gas-phase dissociative ionization e⁻ + Zr(NHtBu)(OMe)3 → Zr(OMe)3⁺ + NHtBu + 2 e⁻ | ωB97M-V//ωB97X-D3(BJ) (remark: not checked against measurements) | reaction threshold energy from thermochemistry at 0 K 9.89 eV
gaseous TaBrI4 | ωB97X-D3(BJ) | dipole moment 0.27 D
reaction RuCp2* → Ru(Cp)* + (Cp)* on Al-terminated RuAl(100) precovered with 3.1 CH3CH(CH2)CH3 per nm², 1.61 nm² surface supercell | rev-vdW-DF2 (remark: this method missed its lab check on clean surfaces' barriers; DFT didn't follow the whole path) | barrier height from the adsorbed reactant to the transition state 2.83 eV | TS energy vs. gas-phase reactant 2.20 eV
gaseous Mo(vtms)(CO)4, name: tetracarbonyl(vinyltrimethylsilane)molybdenum | PBE0-D3(BJ)//ωB97X-D3(BJ) (remark: not checked against measurements; a structure keeps a stray imaginary mode) | vertical ionisation energy (VIE) 7.63 eV | IP_ad 7.37 eV | vertical electron affinity 0.70 eV | electron affinity E(optimized neutral) − E(optimized anion) 1.63 eV
amorphous InGaZnO4 of low density (5.24 g/cm³), Zn atom (bonded to 4 O; 2.40 Å from the defect) at interstitial H (charge +1; as a hydroxyl; nearest metals Zn at 2.4 Å, Zn at 2.4 Å, Zn at 2.7 Å, In at 2.8 Å and Ga at 2.9 Å) | HSE06 on r²SCAN geometries (remark: such values missed their lab check; a learned potential made the glass; includes a lasting rearrangement of the glass; the sign means little, as η is near 1) | ⁶⁷Zn quadrupolar coupling constant C_Q 26.5 MHz
cubic scandium(III) oxide, F$_\text{O}$–V$_\text{Sc}$ complex, -2 charge state, on the 6-fold coordinated Sc site (Sc–O = 2.12 Å) | r²SCAN | 2-atom average of the O net atomic charge (Bader) at 2.4 Å from the defect center -1.31 e | 2-atom average of the Sc net atomic charge (Bader) at 2.5 Å from the defect center 2.07 e | 2-atom average of the O net atomic charge (Bader) at 2.8 Å from the defect center -1.31 e | Bader charge of one Sc atom 2.9 Å from the defect center 2.07 e | 2-atom average of the O net atomic charge (Bader) at 3.2 Å from the defect center -1.39 e | Bader charge of one Sc atom 3.2 Å from the defect center 2.06 e
MgO(100), initially bare, with O swapped for 2 F at 5.7 nm⁻², recoil ejection of F from the surface, outermost surface F, 3-fold coordinated to Mg, kicked straight out along the normal, lateral cell area 1.41 nm², 0 K | PBEsol on r²SCAN geometries (remark: not checked against measurements) | neutral F removal energy at frozen geometry 7.76 eV
AuAl2 (Fm-3m), Ar trapped at a vacancy of Au, Ar next to 8 Al | r²SCAN | nearest Ar–Al separation 2.82 Å | Ar–vacancy distance (vacancy on the nearest ideal Au site) 1.00 Å
Al(CH$_{3}$)$_{3}$I adsorbed on Al-terminated D023-ZrAl$_{3}$(110) | r²SCAN+rVV10//rev-vdW-DF2 (remark: the same calculation in rev-vdW-DF2 missed its lab check; an adsorbate has partly split) | formation energy (reference phases: Al(s), CH$_{4}$(g), HI(g), H$_{2}$(g)) -0.45 eV
the reaction HCOOH* → HCO* + OH* on Ir(211) precovered with 1.8 CH2CHCH2 per nm², 1.09 nm² cell | rev-vdW-DF2 | carbon-oxygen distance in the activated complex (bond being broken) 1.85 Å | magnitude of the TS imaginary frequency with the slab atoms held fixed 280 1/cm | net Bader charge on the adsorbate in the activated complex -0.66 e | zero-point energy correction to the forward activation energy -0.03 eV
reaction Mo(PhMe)2* + O* → Mo(cyclo[C(CH2)CHCHCHCHCH])(PhMe)* + OH* on Mo(110) precovered with 9.1 O per nm², 1.75 nm² surface supercell | harmonic transition-state theory on RPBE//rev-vdW-DF2 (remark: includes a transfer of charge that depends on the cell, and is probably overstated; the barrier may be too high, as the path starts above the reactants' lowest state; may be too fast, as any rise to the separated fragments isn't counted) | log10 of the forward rate constant in site⁻¹ s⁻¹ at 200 °C and unit coverages -18.3 | log10 of the forward rate constant in site⁻¹ s⁻¹ at 300 °C and unit coverages -13.0 | log10 of the forward rate constant in site⁻¹ s⁻¹ at 400 °C and unit coverages -9.3
Cd-substituted Si$_{3}$Ge (P-4m2, 6.25% of Ge atoms replaced, dopant density 7.5×10²⁰ cm⁻³), ordered alloy supercell, periodic charge-neutral doping, pristine r2SCAN lattice constants, SOC not included | r²SCAN (remark: not checked against measurements; its carriers are neither clearly free nor bound; the valence band edge is ill-defined) | calculated mean energy of the in-gap impurity band above the valence band maximum 0.12 eV | calculated offset from the valence band maximum to the bottom of the in-gap dopant band -0.16 eV | calculated upper edge of the dopant-induced band in the gap with respect to the valence-band maximum 0.33 eV | occupied fraction of the impurity-derived gap states 25 % | weight of the in-gap impurity states on the Cd site 14 % | percentage of the dopant-induced band in the gap residing on the atoms next to cadmium 24 %
Rh(111) with no preadsorbed species, gain peak (mostly the C-H stretch of CH3 bonded to two Rh; the higher in wavenumber of 2 such) in the infrared difference spectrum (after less before, reacting groups only, field normal to the surface, 20 cm-1 line width) of the step AlMe3 → AlMe2* + Me*, 1.0 nm² supercell | r²SCAN+rVV10 (remark: not checked against measurements; the product may have lower forms) | IR intensity gain per cell, expressed as a single line of equal peak height 4.0 km/mol
amorphous In-Ga-O with In:Ga = 1:5, Ga atom (bonded to 5 O at 1.88 to 2.00 Å) (the lower in coupling of 2 such), quenched structure 5, no defects | LAK on r²SCAN geometries (remark: such values missed their lab check; a learned potential made the glass) | ⁷¹Ga quadrupole coupling constant (C_Q) 9.9 MHz
MgF$_{2}$(110), ligand transfer F* + HCOOH → HCOO* + HF, which hands HCOO to a top Mg atom (originally bonded to 5 F), surface unit cell of 1.58 nm² | HSE06-D3(BJ)//r²SCAN+rVV10 (remark: not checked against measurements) | E$_{ads}$ of the reactant prior to reaction (more negative = stronger binding) -1.50 eV | overall reaction energy, separated reactants to separated products -0.38 eV | E(adsorbed products) − E(separated reactants) -1.52 eV | E$_{des}$ of the gaseous product 1.14 eV
Ni$_{2}$Si (dinickel silicide) (Pnma, no. 62), Pt hopping between interstitial positions, b is the shortest and c the longest lattice vector | PBEsol on r²SCAN geometries (remark: not checked against measurements; the whole cell distorts, so it may depend on the cell's size) | diffusion barrier along [010] 1.41 eV | migration barrier within the (100) plane 1.41 eV | migration barrier in all three dimensions 1.58 eV | solution energy at the highest saddle point, relative to bulk Pt 4.61 eV
amorphous In-Zn-O with In:Zn = 1:1, O atom (bonded to 4 Zn; 3.16 Å from the defect) at interstitial H (charge -1; as H on metal; nearest metals In at 1.8 Å, In at 2.7 Å, Zn at 2.9 Å, In at 2.9 Å and Zn at 3.5 Å) | HSE06 on r²SCAN geometries (remark: such values missed their lab check; a learned potential made the glass; the structure isn't a minimum in HSE06; usually not the lowest form at this charge; the sign means little, as η is near 1) | ¹⁷O QCC (C_Q) 2.32 MHz
amorphous In-Ga-Zn-O (In:Ga:Zn = 1:3:6), Ga atom (with a share of the trapped electrons; neighbours O at 1.86, 1.87 and 1.88 Å; nearest metal Zn at 2.58 Å; 1.71 Å from the defect) at an O vacancy with one H 2.9 Å away (charge -1; as H on metal; the missing O was bonded to 1 Ga and 3 Zn; the metals nearest to the vacant site are Zn at 1.7 Å, Ga at 1.7 Å, Zn at 1.7 Å, Zn at 2.6 Å and Zn at 2.9 Å) | r²SCAN (remark: not checked against measurements; a learned potential made the glass; metals trap two of the electrons, and in HSE06 such forms are almost never as stable as charge +1; without the cell's charged background, about 0.2 eV higher per unit of positive charge; with the core hole its sign may differ) | Ga 1s binding energy shift in the initial-state approximation, relative to the Ga mean in the pristine film -0.15 eV | initial-state gallium 1s core-electron binding energy minus that of the same atom without the defect 0.04 eV
freestanding (101)-oriented Hf$_{0.5}$Zr$_{0.5}$O$_{2}$ thin film 8 cation layers thick, cut from the ferroelectric orthorhombic Pca2_1 phase, polar along c, Hf and Zr ordered in alternate layers, after adsorption of 1 HF on each face of the 37 Å² cell | r²SCAN on r²SCAN+rVV10 geometries (remark: not checked against measurements; it may have no barrier to the lower form; sensitive to the arrangement of H; only metastable) | E$_{vac}$ at the face with positive polarisation charge referenced to E$_{vac}$ at the face with negative polarisation charge -2.22 eV
gaseous [ZnBr2]2, name: zinc dibromide dimer | PBE0-D3(BJ)//ωB97X-D3(BJ) (remark: not checked against measurements; this method's vertical and adiabatic electronic energies are in an impossible order, so at least one is poor) | IP_ad 10.02 eV
amorphous In-Zn-O with In:Zn = 5:1, In atom (bonded to 5 O; 3.56 Å from the defect) at interstitial H (charge -1; as H on metal; nearest metals In at 1.8 Å, In at 1.9 Å, Zn at 2.2 Å, Zn at 3.5 Å and In at 3.5 Å) | r²SCAN (remark: such values missed their lab check, which had only other elements; a learned potential made the glass; usually not the lowest form at this charge) | nuclear quadrupole interaction constant C_Q(¹¹⁵In) -241 MHz | quadrupolar asymmetry 0.70
hydroxylated rutile SnO2(110), with 4.7 terminal OH and 4.7 bridging OH per nm², ordered monolayer of the silanetriol C6H8O3Si (O-H* + R-Si(OH)3 → O-Si(OH)2R* + H2O, R = phenyl), 4.66 molecules per square nanometre, with 2 in the computational cell | optB88-vdW on rev-vdW-DF2 geometries (remark: not checked against measurements; sensitive to the slab's thickness; the silanes aren't cross-linked; includes a rearrangement of the surface) | ΔE$_{rxn}$ per molecule (vs uncoated surface + gas, negative if favourable) -0.68 eV
a-SiO$_{2}$-coated MoS$_{2}$ monolayer, O atom (bonded to 1 H at 1.38 Å and 1 Si at 1.55 Å with an angle of 134°; 0.0 Å from the defect's centre; 1.5 Å into the amorphous SiO2 from the interface) at an O dangling bond (backed by one Si) (charge -1; 1.5 Å into the amorphous SiO2 from the interface) in a stack | PBEsol ΔSCF on HSE06+D3(BJ) geometries (remark: atoms' shifts narrowly missed their lab check; one small model of the interface) | O 1s core-level shift relative to the same atom in the defect-free structure -4.46 eV | initial-state contribution to the O 1s core-level shift relative to the same atom without the defect -3.69 eV | screening part of the defect-induced O 1s core-level shift (same atom, with vs. without the defect) -0.77 eV
(101) surface of α-cristobalite SiO$_{2}$ with 4.9 Q³ silanols/nm², band of the bend of OH bonded to In and Si (one mode per cell) at the reacting site after the step O-SiMe3* + InMe3 → O-InMe2* + SiMe4 (earlier: SiMe3(NMe2) binds at O-H and loses NMe2 as HNMe2), 1.6 nm² supercell | PBEsol (remark: such values missed their lab check in r2SCAN+rVV10; another conformer than in r2SCAN+rVV10; the product may have lower forms) | wave number (harmonic) 1071 1/cm